Simulation summary

S→Al substitution (S in place of Al) at the Σ3 (111)[1-10] symmetric tilt GB in CsCl-structure NiAl (substituting on the most compressed Al site, one solute atom per 0.57 nm²) was studied in r²SCAN (remark: not checked against measurements), where its segregation energy E_seg (zero: solute substituting in bulk NiAl, negative: bound) equals -0.42 eV.